| crystal | case | functional | remark | activation barrier (from the adsorbed state) [eV] | transition-state energy (relative to the separated reactants) [eV] | reverse barrier (from the adsorbed products) [eV] |
|---|---|---|---|---|---|---|
| α-cristobalite SiO2(101) with 4.9 single silanols per nm² | reaction O-BH2* + NH3 → O-BH(NH2)* + H2 (co-reactant's ligand exchange; following O-H* + BH3 → O-BH2* + H2; the grafted B is bonded to one O of the surface), 1.63 nm² cell | HSE06-D3(BJ)//r²SCAN+rVV10 with a CCSD(T) cluster correction | r2SCAN+rVV10 missed its lab check on barriers | 1.34 | 0.08 | 1.36 |